Computed values

At the PBEsol ΔSCF on r²SCAN+rVV10 geometries level, a Si atom (in CH3Cl2Si; bonded to C and 2 Cl, and to O of the surface) of reacted SiMeCl3 (split into CH3Cl2Si (on Al and O) and Cl (on Al)) on bare, unpassivated (0001) surface of the α polymorph of Al2O3 (surface concentration Γ = 0.73 nm⁻²) (remark: not checked against measurements; other products may be lower) shows a core-level Si 2p3/2 binding-energy shift (relative to Si bonded to C and 3 Cl in gaseous SiMeCl3) of -1.11 eV.

According to PBEsol ΔSCF on r²SCAN+rVV10 geometries, a Si atom (in SiH3; bonded to 3 H, and to Co and Si of the surface) of reacted Si2H6 (split into SiH3 (on Co) and SiH3 (on Co and Si)) on clean CoSi2(111) with the surface stacking sequence Si/Co/Si (surface concentration Γ = 0.91 nm⁻²) (remark: not checked against measurements; other products may be lower) has a chemical shift of the silicon 2p3/2 binding energy relative to Si with 3 H and one Si as neighbours in Si2H6 vapour after adding the work function of the surface without adsorbate of -1.47 eV.

At the HSE06 ΔSCF on r²SCAN+rVV10 geometries level, a Si atom (in a molecule with no bond to the surface; bonded to 3 O and C) of intact adsorbed Si(nPr)(OMe)3 on SiO2 (amorphous, 4.1 surface OH per nm²) (surface concentration Γ = 0.69 nm⁻²) (remark: not checked against measurements; one small patch, and a learned potential made the glass; the surface is metastable, as it has a lower form) shows a core-level Si 2p3/2 binding-energy shift (relative to Si bonded to 3 O and C in gaseous Si(nPr)(OMe)3) of 0.32 eV.

At the PBEsol ΔSCF on r²SCAN+rVV10 geometries level, a Si atom (in H4NSi3; bonded to 2 H and N, and to 2 Ir of the surface) of reacted trisilylamine (split into H4NSi3 (on Ir and O) and 5 × H (on Ir)) on p(2×2)-O/Ir(111) (0.25 ML, fcc hollow) (surface concentration Γ = 0.98 nm⁻²) (remark: not checked against measurements; other products may be lower) shows a ΔE_B(Si 2p3/2) relative to Si bound to 3 H and N in gaseous SiH3(NSi2H6), after adding the work function Φ of the adsorbate-free surface of -1.30 eV.

According to PBEsol ΔSCF on r²SCAN+rVV10 geometries, a Si atom (bonded to H and 3 Cl) of intact adsorbed SiHCl3 on W(110) (clean surface) (surface concentration Γ = 0.88 nm⁻²) (remark: not checked against measurements; at best metastable, as a reacted form is lower) has a Si 2p3/2 binding energy shift vs. gaseous SiHCl3 (reference Si bonded to H and 3 Cl) after adding the work function of the surface without the adsorbate of -1.70 eV.

At the PBEsol ΔSCF on r²SCAN+rVV10 geometries level, a Si atom (in C2H7NSi; bonded to H and N, and to 2 N of the surface) of the adsorbed product of the step N-H* + N-SiH(NMe2)2* → (N)2SiH(NMe2)* + HNMe2 (earlier: SiH(NMe2)3 binds at N-H and loses NMe2 as HNMe2) on β-Si3N4(0001) (6.0 NH2/nm², 6.0 NH/nm²) (surface concentration Γ = 0.67 nm⁻²) (remark: not checked against measurements; the product may have lower forms) shows a core-level Si 2p3/2 binding-energy shift (relative to Si bonded to H and 3 N in gaseous SiH(NMe2)3) of -1.36 eV.

At the r²SCAN ΔSCF on r²SCAN+rVV10 geometries level, a Si atom (in C3H9Si; bonded to 3 C, and to O of the surface) of the adsorbed product of the step O-H* + SiMe3(NMe2) → O-SiMe3* + HNMe2 on hydroxylated β-Ga2O3(010) surface with 5.8 terminal and 5.8 bridging OH groups per nm² (surface concentration Γ = 0.73 nm⁻²) (remark: not checked against measurements; the product may have lower forms) shows a Si 2p3/2 core-electron binding energy shift (ΔCEBE) from Si attached to N and 3 C in an isolated Me3SiNMe2 molecule of -0.42 eV, an initial-state part of the Si 2p3/2 shift (relative to Si bonded to N and 3 C in gaseous SiMe3(NMe2)) of 0.38 eV and a final-state (screening) part of the Si 2p3/2 shift (relative to Si bonded to N and 3 C in gaseous SiMe3(NMe2)) of -0.80 eV.

At the PBEsol ΔSCF on r²SCAN+rVV10 geometries level, a Si atom (in H5NSi3; bonded to H and N, and to 3 Co of the surface) of reacted trisilylamine (split into H8NSi3 (on Co) and H (on Co)) on bare Co(0001) (coverage 1.19 per nm²) (remark: not checked against measurements; other products may be lower) shows a ΔE_B(Si 2p3/2) relative to Si bound to 3 H and N in gaseous SiH3(NSi2H6), after adding the work function Φ of the adsorbate-free surface of -1.61 eV.

At the PBEsol ΔSCF on r²SCAN+rVV10 geometries level, a Si atom (bonded to 2 H and 2 Cl) of intact adsorbed SiH2Cl2 on AlN(10-10) (clean surface) (surface concentration Γ = 1.08 nm⁻²) (remark: not checked against measurements; at best metastable, as a reacted form is lower; less sure, as electrons probably drifted into a level that the hole pulls down) shows a ΔBE(Si 2p3/2) vs. Si bonded to 2 H and 2 Cl in SiH2Cl2(g) of -0.54 eV.

At the HSE06 ΔSCF on r²SCAN+rVV10 geometries level, a Si atom (bonded to 3 H and N, and to O of the surface) of intact adsorbed SiH3(NMe2) on InGaZnO4 (amorphous, 6.9 surface OH per nm²) (surface concentration Γ = 0.86 nm⁻²) (remark: not checked against measurements; one small patch, and a learned potential made the glass; the surface is metastable, as it has a lower form; partly dissociated, with a bond stretched by over 18%) shows a core-level Si 2p3/2 binding-energy shift (relative to Si bonded to 3 H and N in gaseous SiH3(NMe2)) of -0.83 eV.

According to r²SCAN ΔSCF on r²SCAN+rVV10 geometries, a Si atom (in Cl2Si; bonded to 2 Cl, and to Si and Ge of the surface) of reacted SiCl2 (inserted into a surface Ge-Si bond) on Si0.5Ge0.5(100)-(2×1), with one H on each dimer atom (coverage 0.82 per nm²) (remark: not checked against measurements; one random arrangement of the alloy; other products may be lower) has a Si 2p3/2 XPS peak shift in binding energy, referenced to Si with 2 bonded Cl neighbours in SiCl2 vapour of -3.32 eV, a Si 2p3/2 XPS shift due to initial-state effects, relative to Si with 2 bonded Cl neighbors in SiCl2 vapor of -0.41 eV and a Si 2p3/2 BE shift due to final-state effects, referenced to Si with 2 bonded Cl neighbors in SiCl2 vapor of -2.91 eV.

At the PBEsol ΔSCF on r²SCAN+rVV10 geometries level, a Si atom (bonded to 4 Cl) of intact adsorbed SiCl4 on Ru(0001) (clean surface) (surface concentration Γ = 0.99 nm⁻²) (remark: not checked against measurements; at best metastable, as a reacted form is lower) shows an E_B(Si 2p3/2) + Φ(adsorbate-free surface) − E_B(Si 2p3/2 of Si bonded to 4 Cl in gas-phase SiCl4) of -1.81 eV.